Calculated properties

* TiN (100), bare, reaction [C4H9S]* + RuO4 → [C4H9S]ORuO3* at a full inhibitor layer of butanethiol (bound by BuSH → C4H9S* + ½ H2; 5.6 per nm²), slab cell with a surface area of 1.78 nm²: r2SCAN+rVV10 (remark: not checked against measurements; other bonds change too; the reference layer relaxed to a lower form) reaction energy from the separated reactants to the adsorbed products -2.77 eV
* the reaction HCOOH* + Cl* → HCOO* + HCl* on Rh(111) precovered with 6.0 Cl per nm², 1.01 nm² cell: r2SCAN+rVV10//rev-vdW-DF2 (remark: not checked against measurements; the slab's lower magnetic state isn't used) reaction energy relative to isolated adsorbed species, without coadsorbate interactions 0.42 eV
* the reaction CH3N(CH)CH2* → CH3NCH* + CH2* on Al/Ir-terminated IrAl(110): r2SCAN+rVV10//rev-vdW-DF2 (remark: not checked against measurements) reaction energy relative to isolated adsorbed species, without coadsorbate interactions 0.29 eV
* the reaction MoBr2* + H* → MoBr* + HBr* on Mo(111): rev-vdW-DF2 (remark: this method puts whole depositions too far uphill) reaction energy relative to isolated adsorbed species, without coadsorbate interactions 2.35 eV
* amorphous Ta2O5 surface bearing 4.7 OH groups per nm², reaction SiMe3(NMe2) → SiC5H15N(H)* (in which the surface's O-H bond parts, with what it took from the surface in brackets; SiMe3(NMe2) = (dimethylamino)trimethylsilane), slab cell with a surface area of 1.27 nm²: HSE06-D3(BJ)//r2SCAN+rVV10 (remark: not checked against measurements; one patch of a glass that a learned potential made; the slab has a lower form) reaction energy from the separated reactants to the adsorbed products -1.56 eV
* hydroxylated m-ZrO2(-111) with 4.5 bridging OH/nm², reaction O-H* + Ru(EtCp)2 → O-Ru(EtCp)* + EtCpH (Ru(EtCp)2 = bis(ethylcyclopentadienyl)ruthenium), slab cell with a surface area of 1.33 nm²: HSE06-D3(BJ)//r2SCAN+rVV10 (remark: not checked against measurements) reaction energy from the separated reactants to the adsorbed products 0.22 eV, E(separated products) − E(separated reactants) 1.94 eV, energy of the separated products relative to the separated reactants, with surface annealing 1.20 eV, product desorption energy 1.72 eV
* reaction Ru(Me-amd)2* + H* → Ru(Me-amd)* + HMe-amd* on Ru(10-11), HMe-amd: N,N'-dimethylacetamidine, Me-amd: N,N'-dimethylacetamidinate: rev-vdW-DF2 (remark: this method puts whole depositions too far uphill) reaction energy relative to isolated adsorbed species, without coadsorbate interactions 0.53 eV
* reaction Ta((CH3)3CNH2)N* → TaN* + (CH3)3CNH2* on N-terminated ε-TaN(10-11): rev-vdW-DF2 (remark: this method puts whole depositions too far uphill) reaction energy relative to isolated adsorbed species, without coadsorbate interactions -0.17 eV